Computed values

CCCCC* → CCCC* + C* on Rh(111); harmonic transition-state theory on rev-vdW-DF2 (remark: this method missed its lab check on barriers); log10 of the forward rate constant in s⁻¹ (200 °C): 0.9; log10 of the forward rate constant in s⁻¹ (300 °C): 2.9; log10 of the forward rate constant in s⁻¹ (400 °C): 4.4; log10 of the backward rate constant in s⁻¹ (300 °C, per site at unit coverages): 1.2